{"formula": "insertion InCl3(g) + SiF2(g) → In(SiClF2)Cl2(g)", "xc": "PBE0-D3(BJ)//ωB97X-D3(BJ)", "reaction enthalpy at 298 K [kJ/mol]": -170.2}